Calculated properties

MACE-MPA-0 (machine-learned potential) predicts that NbO6Pb2Sb [Amm2] has a formation energy of -1.77 eV/atom.
PBE+U gives Zn4FeGaO7 [P63/mmc] a formation energy of -1.83 eV/atom.
In the lab, NaSb (monoclinic, P21/c) shows a formation enthalpy of -15.8 kcal/mol (298 K). GGA-PBEsol gives NaSb [Fd-3m] a formation energy of -0.17 eV/atom.
GGA-PBEsol predicts that spinel CdSe4Y2 has a formation energy of -1.50 eV/atom.